WRe (P3m1, No. 156), pressurized to 16 GPa by PET-MAD-S 1.6 (machine-learned potential) => H − H(CsCl-type) 229.6 meV/atom